Calculated properties

baddeleyite-type hafnia, defect pair of a fluorine-for-oxygen substitution and a barium-for-hafnium substitution, in its lowest form at each charge
functional: HSE06
remark: it may have changed its form; not checked against measurements
formation energy at -2% (001) biaxial strain relative to the unstrained crystal, charge state -1, Fermi level at the valence band maximum: 680 meV

GaMe3 adsorbed on GaAs(110), with one OH on each top Ga and one H on each top As, coverage 0.74 per nm², intact
functional: ωB97M-V//r2SCAN+rVV10
remark: not checked against measurements; the surface is metastable, as it has a lower form; at best metastable, as a reacted form is lower in r2SCAN+rVV10
adsorption energy E$_{ads}$ (negative = exothermic): -1.07 eV

Pb2ZrTiO6 [R3m], interstitial Fe
functional: DD-RSH-CAM
remark: a lower state may be missing; a further charge may be stable; a charge may not be stable; this method missed its lab check
highest stable defect charge state: 6 e

second transition state in the aqueous cleavage of the Si-O bond of Si(NH2)3-OSiH3 (a cluster model of silicon oxynitride) by HF with HCl, 3 further explicit waters, etchant at 1 mol/L, its parts already together, associative path; at this point: Si-O forms
functional: B3LYP-D4/C-PCM
distance between the central Si and the leaving O: 1.676 Å
imag. freq. (abs. value): 80 cm-1
bond-forming Si–O distance: 2.638 Å
angle between the forming bond and the leaving-group bond: 78 degrees

amorphous multicomponent oxide with In, Ga and Zn cations in a mole ratio of 10:1:1, O atom (bonded to 4 In; 3.29 Å from the defect) at interstitial H (charge +1; as a hydroxyl; nearest metals Zn at 2.5 Å, In at 2.8 Å, In at 2.9 Å, In at 2.9 Å and In at 3.0 Å)
functional: HSE06 on r2SCAN geometries
remark: such values missed their lab check; a learned potential made the glass; the sign means little, as η is near 1
C_Q (e²qQ/h) of ¹⁷O: 1.47 MHz

amorphous Si$_2$N$_2$O terminated with 1.7 NH$_2$, 3.4 OH and 3.4 NH per nm², surface Si atom (bonded to O and 2 N, and to O of the adsorbate; 1.5 Å below the adsorbate-free surface's top heavy atom) beside reacted O2 (split into O (on N) and O (on Si)), coverage 0.85 per nm²
functional: PBEsol ΔSCF on r2SCAN+rVV10 geometries
remark: its lab check passed, but had no case like this; one small patch, and a learned potential made the glass; the surface is metastable, as it has a lower form; other products may be lower
binding energy E$_b$ of the silicon 2p3/2 level with respect to the vacuum level of the surface without adsorbates (calibrated to one measured line): 106.17 eV
XPS chemical shift of Si 2p3/2 from the substrate component: -0.29 eV

Nb at the (10-13)[1-210] symmetric tilt grain boundary in hcp Ru, substituting for Ru 3.6 Å from the boundary plane, one solute atom per 0.67 nm²
functional: r²SCAN
remark: this method missed its lab check
segregation energy relative to a substitutional site in bulk Ru (negative = favorable segregation): -0.04 eV

surface reaction SiCl$_2$_ad → SiCl_ad + Cl_ad on Si-terminated Mo$_3$Si(110) in the presence of 8.9 coadsorbed C per nm², 1.35 nm² cell
functional: harmonic transition-state theory on optB88-vdW//rev-vdW-DF2
remark: the same calculation in rev-vdW-DF2 missed its lab check on clean surfaces' barriers; the surface itself rearranges; an adsorbed state may be short-lived; the saddle has no imaginary mode on a rigid slab; may include a further rebuilding of the surface
lg(k$_{fwd}$/s⁻¹) at 200 °C: 8.9
lg(k$_{fwd}$/s⁻¹) at 300 °C: 9.6
lg(k$_{fwd}$/s⁻¹) at 400 °C: 10.1

gaseous BaBr, name: barium monobromide
functional: G0W0@ωB97X-D3(BJ)//ωB97X-D3(BJ)
remark: not checked against measurements
IE of occupied level 1, numbered from the top with degenerate levels merged: 5.1 eV
IE of occupied level 2, numbered from the top with degenerate levels merged: 9.6 eV
IE of occupied level 3, numbered from the top with degenerate levels merged: 10.0 eV
IE of occupied level 4, numbered from the top with degenerate levels merged: 22.1 eV

bixbyite indium(III) oxide, defect pair of a silicon-for-indium substitution and a molybdenum-for-indium substitution, charge +2, C1 symmetry, local vibrational mode: the 3rd highest of 4 found about its light atoms
functional: r²SCAN
remark: its lab check passed, but had no case like this
harm. freq.: 735 cm-1
harmonic wavenumber for ²⁸Si → ³⁰Si isotopic substitution at the Si atom of the defect: 727 cm-1

ordered GeSe$_{0.25}$S$_{0.75}$ [P$\bar{1}$], vanadium-for-germanium substitution, an ordered alloy, on the 2i site with 3 S neighbours at a mean 2.44 Å, with the pure elements as reservoirs
functional: rev-vdW-DF2 with HSE06 band edges
remark: not checked against measurements
midgap formation energy: 0.05 eV
preferred defect charge q with the electron chemical potential at mid-gap: 0.00 e

α-quartz SiO2 [P3221], Ga on Si's site next to Ge on Si's site, charge +1, spin 1, about C1 symmetry, nucleus: O with 1 Ge at 1.83 Å and 1 Ga at 1.95 Å, with the most spin
functional: r2SCAN on HSE06 geometries
¹⁷O NQCC: -10.5 MHz
Voronoi atomic spin population ρ: 0.762 electrons

amorphous In-Ga-Zn oxide (In:Ga:Zn = 3:2:1), O atom (bonded to 3 In and 1 Ga; 3.22 Å from the defect) at interstitial H (charge +1; as a hydroxyl; nearest metals In at 2.6 Å, In at 2.7 Å, In at 2.7 Å, Ga at 2.8 Å and In at 3.0 Å)
functional: r²SCAN
remark: such values missed their lab check; a learned potential made the glass
C_Q (e²qQ/h) of ¹⁷O: -2.34 MHz
asymmetry parameter η of the electric field gradient tensor: 0.58

V$_2$N (divanadium nitride) [P$\bar{3}$1m], migration of the fluorine interstitial, in the fastest direction, within the (001) plane
functional: PBEsol + harmonic transition-state theory on rescaled r2SCAN geometries and vibrations
remark: not checked against measurements; reaching this path from the most stable site may cost more
base-10 logarithm of the diffusivity D (m²/s) at 100 °C: -12.3
base-10 logarithm of the diffusivity D (m²/s) at 400 °C: -9.8
base-10 logarithm of the diffusivity D (m²/s) at 800 °C: -8.6
diffusion activation energy Q (from the slope of the Arrhenius plot at 400 °C): 0.42 eV
log10 D$_0$ (D$_0$ in m²/s, T = 400 °C): -6.6

MeOH adsorbed on hydroxylated α-Al2O3(0001), with 5.1 terminal OH and 5.1 bridging OH per nm², coverage 0.73 per nm², intact
functional: r2SCAN+rVV10
remark: a bond of the surface opens
net QTAIM charge of the adsorbate: -0.02 e
E$_{vac}$(after adsorption) − E$_{vac}$(before adsorption): -0.87 eV

Al at the coincidence interface of Rh(111) with TiN(001), most stable site, one solute atom per 1.00 nm², matched at 16:11 surface cells, rotated by 4.3°, TiN strained by 2.4% and -0.8%
functional: r²SCAN
remark: an idealized interface, with no sites tried inside the TiN
nearest Rh neighbour distance from the Al solute: 2.57 Å
Al solute charge from Bader analysis: 2.07 e
atomic volume of the Al solute (Voronoi): 14.0 Å³

single indium atom adsorbed on a suspended GaS monolayer
functional: r2SCAN+rVV10 + spin-orbit coupling
remark: such values missed their lab check
(0/+1) CTL above the VBM: 2.19 eV
(0/+1) CTL below the CBM: 0.61 eV
ε(+1/0) − E$_{vac}$: -4.30 eV
(−1/0) CTL above the VBM: 2.44 eV
(−1/0) CTL below the CBM: 0.36 eV
ε(0/-1) − E$_{vac}$: -4.05 eV

monoclinic ZrO2 [P21/c], Ga on Zr's site next to Ge on Zr's site, charge 0, spin 1/2, about C1 symmetry, nucleus: Zr with 7 O at 2.09 to 2.25 Å, 3.36 Å from the atom with the most spin
functional: DD-PBE0 on HSE06 geometries
remark: a lower, rearranged state exists; the isotropic part is numerically unsure by about 3 MHz; the isotropic part lacks core polarization
isotropic hyperfine parameter a for zirconium-91: 4.38 MHz

the reaction Si2Cl6* → 2 SiCl3* on Si-terminated C54-TiSi2(111) precovered with 3.7 CH3CH(CH3)O per nm², 1.36 nm² cell
functional: harmonic transition-state theory on r2SCAN+rVV10//rev-vdW-DF2
remark: the same calculation in rev-vdW-DF2 missed its lab check on clean surfaces' barriers; the surface itself rearranges; the barrier may be too high, as the path starts above the reactants' lowest state; the layer rearranges into a higher form than its reference, and a lower one may exist; only an estimate, as no saddle converged; may be too fast, as any rise to the separated fragments isn't counted
lg(k$_{fwd}$/s⁻¹) at 200 °C: -8.8
lg(k$_{fwd}$/s⁻¹) at 300 °C: -5.1
lg(k$_{fwd}$/s⁻¹) at 400 °C: -2.4

fluorinated MgO(111), with 13.1 bridging F per nm², after adsorbing 4.4 HF per nm², 0.92 nm² cell
functional: r2SCAN+rVV10
remark: a rebuilt layer, which a real surface needn't reach; from a provisional projection
mean ICOHP in the starting surface of the oxygen–magnesium back bonds that remain intact, surface O subsequently bonded to 1 added H: -1.36 eV
ICOHP_avg,after of retained O–Mg back bonds for surface O coordinated by 1 added H: -1.19 eV

As vacancy with added NH near the interface of Al2O3 on As-terminated In0.5Ga0.5As(001), 1.1 Å into the In0.5Ga0.5As from interface 1, the upper As-terminated (001) face of In0.5Ga0.5As against Al2O3
functional: HSE06
remark: one site in one model; this method missed its lab check
115In isotropic hyperfine interaction at the main spin-bearing atom, charge state 0: 3775.9 MHz

Ge–Ge scission by F⁻ in aqueous media (germanium modeled as the Ge(GeH$_3$)(OH)$_2$–GeH$_3$ cluster), 6 further explicit waters, etchant at 1 mol/L, associative path
functional: r2SCAN-D4/SMD//B3LYP-D4
remark: this method missed its lab check; ωB97M-V's barriers for Ge and SiGe are far above those from measured etch rates
effective activation Gibbs energy at 25 °C (maximum rise above the lowest preceding minimum, reactants included): 99.3 kJ mol⁻¹
log10(k$_{Eyring}$/s⁻¹) per bond at 25 °C with 1 mol/L etchant: -4.6

wurtzite AlN [P63mc], Ga on Al's site next to Ge on Al's site, charge 0, spin 1/2, about Cs symmetry, nucleus: N with 3 Al at 1.86 to 1.89 Å and 1 Ge at 1.99 Å, 1.99 Å from the atom with the most spin
functional: HSE06
remark: this charge is never the stable one
p contribution to the site's PAW-sphere spin magnetisation: 0.073 electrons

pristine CoSi$_2$(111) terminated by a complete Si–Co–Si triple layer, C atom (bonded to 3 H and C; one of 2 alike) of intact adsorbed iPrOH, coverage 0.91 per nm²
functional: RPBE ΔSCF on r2SCAN+rVV10 geometries
remark: not checked against measurements; the hole is probably overscreened in this small cell
core-level C 1s binding-energy shift (relative to C bonded to 3 H and C in gaseous iPrOH, a mean over 2 such atoms, after adding the adsorbate-free surface's work function): 0.02 eV